- a-Si3N4 surface bearing 4.3 NH2 groups and 4.3 NH groups per nm², SnCl4 adsorbed, 1.16 nm² cell: r²SCAN+rVV10 (remark: not checked against measurements; one patch of a glass that a learned potential made; the slab has a lower form) energy of molecular adsorption, with negative values meaning bound -1.61 eV
- OH-terminated amorphous SiO2 (4.1 OH nm⁻²), tricarbonyl(trimethylenemethane)ruthenium adsorbed on a full inhibitor layer of butylphosphonic acid (bound by BuPO3H2 + OH* → PC4H10O3* + H2O; 3.4 per nm²), 1.45 nm² cell: optB88-vdW//r²SCAN+rVV10 (remark: not checked against measurements; one patch of a glass that a learned potential made; the slab has a lower form) energy of molecular adsorption, with negative values meaning bound -0.97 eV